{"formula": "monoclinic AlNbO₄", "case": "under uniaxial strain of -1.6% in the [010] direction", "xc": "PBE0@PBE", "theoretical direct band gap [eV]": 6.572}
{"formula": "Cu₂ZnSnS₄", "sg": "No. 31", "case": "under 4 GPa pressure", "xc": "M08-HX", "theoretical direct band gap [eV]": 4.403, "median ħω of optical transitions [eV]": 9.826}
{"formula": "Cs₂NiTeO₆", "sg": "No. 164", "case": "under 8 GPa pressure", "xc": "evGW@r2SCAN", "theoretical direct band gap [eV]": 5.177}
{"formula": "C₁₆H₁₂N₈Se₂", "sg": "No. 2", "xc": "HSE06+D3", "theoretical direct band gap [eV]": 2.871}
{"formula": "GaAl₂B₂P₄N", "sg": "No. 44", "xc": "LAK", "theoretical direct band gap [eV]": 1.353}
{"formula": "RbNa5As2", "sg": "Immm", "case": "+0.5% biaxial strain in the (010) plane", "xc": "HSE", "theoretical direct band gap [eV]": 0.357, "E(ε) − E(0) [meV per atom]": 0.400, "average in-plane stress (σxx + σyy)/2 (tensile > 0) [GPa]": 0.183}
{"formula": "Tl₂PdF₃Br", "sg": "No. 38", "case": "shear strain of +6.75% between the [001] and [100] directions", "xc": "GGA-PBEsol", "theoretical direct band gap [eV]": 1.145}
{"formula": "Cu₃ScAl₂Se₆", "sg": "No. 5", "xc": "GAM", "theoretical direct band gap [eV]": 1.471}
{"formula": "ordered Zn₀.₅Hg₀.₅S₀.₅Se₀.₅", "sg": "No. 156", "case": "-3% biaxial strain parallel to (101̄0)", "xc": "TASK", "theoretical direct band gap [eV]": 1.301}
{"formula": "BiOF", "sg": "No. 166", "case": "under 3 GPa pressure", "xc": "r²SCAN", "theoretical direct band gap [eV]": 3.635, "experimental value": "BiOF (P4/nmm) at ambient pressure: band gap = 3.4 eV"}
{"formula": "Bi2TeO6", "sg": "Cmce", "case": "+2% uniaxial strain along [010], other dimensions held", "xc": "HSE", "theoretical direct band gap [eV]": 2.793}
{"formula": "F", "sg": "No. 64", "case": "under 8 GPa pressure", "xc": "r²SCAN", "theoretical direct band gap [eV]": 3.475}
{"formula": "RbCl2", "sg": "I4/mmm", "case": "+3% biaxial strain in the (110) plane", "xc": "HISS", "theoretical direct band gap [eV]": 5.232, "E(ε) − E(0) [meV per atom]": 4.175, "average in-plane stress (σxx + σyy)/2 (tensile > 0) [GPa]": 0.535}
{"formula": "CN₂OSe₂", "sg": "No. 19", "case": "under 4 GPa pressure", "xc": "r2SCAN+D3(BJ)", "theoretical direct band gap [eV]": 0.959}
{"formula": "ZnGaAlS₄", "sg": "No. 82", "case": "-2.4% biaxial strain parallel to (001)", "xc": "HSE06@PBE", "theoretical direct band gap [eV]": 4.029}
{"formula": "Ge₆SSeTe₄", "sg": "No. 164", "xc": "r²SCAN", "theoretical direct band gap [eV]": 0.199}
{"formula": "Zn3CdHgSeTe4", "sg": "Pm", "xc": "HSEsol", "theoretical direct band gap [eV]": 0.688}
{"formula": "C₇H₉NO₂S", "sg": "No. 1", "case": "+1.5% biaxial strain in (100), no Poisson relaxation", "xc": "HSE06+D3(BJ)", "theoretical direct band gap [eV]": 5.189}
{"formula": "RbMg₄Sb₃", "sg": "No. 123", "xc": "r²SCAN", "theoretical direct band gap [eV]": 1.489}
{"formula": "SrLaGaO4", "sg": "I4mm", "case": "on the lattice of SrLaAlO4", "xc": "DSH", "theoretical direct band gap [eV]": 6.188}
{"formula": "C₆H₄BrNO₂", "sg": "No. 1", "case": "under 2 GPa pressure", "xc": "HSE06+D3(BJ)", "theoretical direct band gap [eV]": 4.142, "hole effective mass mh* harmonically averaged over directions [m0]": 2.036}
{"formula": "ordered Zr₀.₇₅Ti₀.₂₅S₂", "sg": "No. 166", "case": "under 3 GPa pressure", "xc": "GGA-PBEsol", "remark": "doubtful: the gap is so narrow that the bands may be crossed or inverted", "theoretical direct band gap [eV]": 0.115}
{"formula": "Ag3PO4", "sg": "P-43n", "case": "-1.6% uniaxial strain along [001]", "xc": "GGA-PBEsol", "remark": "doubtful: the gap is so narrow that the bands may be crossed or inverted", "theoretical direct band gap [eV]": 0.166}
{"formula": "Cs₃K₂AuSb₂", "sg": "No. 166", "case": "fixed Cs₃K₂AuAs₂ cell", "xc": "r²SCAN", "theoretical direct band gap [eV]": 1.514}
{"formula": "C₄HClN₂S₂", "sg": "No. 14", "case": "under 1.5 GPa pressure", "xc": "HSEsol", "theoretical direct band gap [eV]": 2.185}
{"formula": "ICl₃", "sg": "No. 2", "case": "under 1 GPa pressure", "xc": "mTASK", "theoretical direct band gap [eV]": 2.737}
{"formula": "C₂H₂N₂O", "sg": "No. 62", "case": "under 3 GPa pressure", "xc": "B1WC", "theoretical direct band gap [eV]": 5.167}
{"formula": "KTlCl₄", "sg": "No. 88", "xc": "evGW@r2SCAN", "theoretical direct band gap [eV]": 6.077}
{"formula": "Hg₃PI₃", "sg": "No. 6", "xc": "HSE", "theoretical direct band gap [eV]": 1.559, "hole effective mass mh* harmonically averaged over directions [m0]": 0.336}
{"formula": "SO₃", "sg": "No. 14", "case": "shear strain of +4.5% between the [001] and [010] directions", "xc": "optB88-vdW", "theoretical direct band gap [eV]": 6.087}
{"formula": "MgBePb₂P₄", "sg": "No. 82", "xc": "HSE", "theoretical direct band gap [eV]": 0.993, "hole effective mass mh* harmonically averaged over directions [m0]": 0.208}
{"formula": "Cd2ZnS2Se", "sg": "P3m1", "xc": "LDA", "theoretical direct band gap [eV]": 0.692}